Computed values

| crystal | symmetry | functional | remark | bulk over shear modulus | longitudinal sound speed [km/s] | transverse sound speed [km/s] | mean sound speed [km/s] | Debye temperature [K] | minimum lattice thermal conductivity [W/(m K)] |
|---|---|---|---|---|---|---|---|---|---|
| Zr5Rh4Cu | P4/mmm | r2SCAN | metallic, and in good metals electrons carry most of the heat | 4.62 | 4.90 | 2.01 | 2.27 | 260 | 0.73 |